Calculated properties

With r2SCAN, we obtain for V3Cr2Ga (P4/mmm) a bulk modulus of 123 GPa.